Ca5Ag (space group P4/mmm) by r2SCAN -> density of states within about 0.2 eV of the Fermi energy 1.027 states/eV per atom
orthorhombic CoIr$_{2}$W (space group Amm2, orthorhombic), copper-for-iridium substitution (site 3 of 3), 1-in-16 replacement by PBEsol (remark: doubtful) -> net spin magnetic moment per cell 2.699 μB